First-principles data

DFT (r2SCAN) predicts that calcium orthostannate [Pbam, orthorhombic] has a phonon free energy F_ph(50 K) of 62 meV/atom, a phonon free energy F_ph(100 K) of 61 meV/atom, a phonon free energy F_ph(200 K) of 53 meV/atom, a phonon free energy F_ph(298 K) of 37 meV/atom, a phonon free energy F_ph(600 K) of -48 meV/atom and a phonon free energy F_ph(1000 K) of -217 meV/atom. DFT (r2SCAN) gives silver metaborate [I4̄2d, tetragonal] a phonon free energy F_ph(50 K) of 86 meV/atom, a phonon free energy F_ph(100 K) of 84 meV/atom, a phonon free energy F_ph(200 K) of 75 meV/atom, a phonon free energy F_ph(298 K) of 60 meV/atom, a phonon free energy F_ph(600 K) of -19 meV/atom and a phonon free energy F_ph(1000 K) of -175 meV/atom. DFT (r2SCAN) predicts that Ag2BeGeSe4 [I-4] has a phonon free energy F_ph(50 K) of 31 meV/atom, a phonon free energy F_ph(100 K) of 25 meV/atom, a phonon free energy F_ph(200 K) of 1 meV/atom, a phonon free energy F_ph(298 K) of -33 meV/atom, a phonon free energy F_ph(600 K) of -180 meV/atom and a phonon free energy F_ph(1000 K) of -434 meV/atom. DFT (r2SCAN) predicts that potassium plumbate [Pnma, orthorhombic] has a phonon free energy F_ph(50 K) of 43 meV/atom, a phonon free energy F_ph(100 K) of 39 meV/atom, a phonon free energy F_ph(200 K) of 22 meV/atom, a phonon free energy F_ph(298 K) of -5 meV/atom, a phonon free energy F_ph(600 K) of -126 meV/atom and a phonon free energy F_ph(1000 K) of -346 meV/atom. DFT (r2SCAN) gives MgZn2-type Cd₂Yb a phonon free energy F_ph(50 K) of 14 meV/atom, a phonon free energy F_ph(100 K) of 5 meV/atom, a phonon free energy F_ph(200 K) of -29 meV/atom, a phonon free energy F_ph(298 K) of -75 meV/atom, a phonon free energy F_ph(600 K) of -260 meV/atom and a phonon free energy F_ph(1000 K) of -565 meV/atom. r²SCAN+rVV10 gives GaGeAsS [P3m1, trigonal] a phonon free energy F_ph(50 K) of 36 meV/atom, a phonon free energy F_ph(100 K) of 32 meV/atom, a phonon free energy F_ph(200 K) of 14 meV/atom, a phonon free energy F_ph(298 K) of -14 meV/atom, a phonon free energy F_ph(600 K) of -141 meV/atom and a phonon free energy F_ph(1000 K) of -369 meV/atom. r²SCAN+rVV10 predicts that VBa₂Se₄ [P2₁/m, monoclinic] has a phonon free energy F_ph(50 K) of 23 meV/atom, a phonon free energy F_ph(100 K) of 16 meV/atom, a phonon free energy F_ph(200 K) of -12 meV/atom, a phonon free energy F_ph(298 K) of -50 meV/atom, a phonon free energy F_ph(600 K) of -213 meV/atom and a phonon free energy F_ph(1000 K) of -488 meV/atom. DFT (r2SCAN) predicts that stannite-type CFTSe has a phonon free energy F_ph(50 K) of 26 meV/atom, a phonon free energy F_ph(100 K) of 21 meV/atom, a phonon free energy F_ph(200 K) of -3 meV/atom, a phonon free energy F_ph(298 K) of -37 meV/atom, a phonon free energy F_ph(600 K) of -185 meV/atom and a phonon free energy F_ph(1000 K) of -442 meV/atom.